| compound | system | theory | remark | XPS chemical shift of Ti 2p3/2 from the substrate component [eV] | Ti 2p3/2 initial-state shift vs. the substrate line [eV] | final-state contribution to the Ti 2p3/2 core-level shift relative to the substrate peak [eV] |
|---|---|---|---|---|---|---|
| pristine TiN(100) | surface Ti atom (bonded to 5 N, and to N of the adsorbate; 0.2 Å above the adsorbate-free surface's top heavy atom) beside the adsorbed product of the step NH3 → NH2* + H* (NH3 dissociates at a bond to H), coverage 0.86 per nm² | r2SCAN ΔSCF on r2SCAN+rVV10 geometries | its lab check passed, but had no case like this; the program warned about the relaxation's electronic state; the product may have lower forms | 0.68 | 0.59 | 0.09 |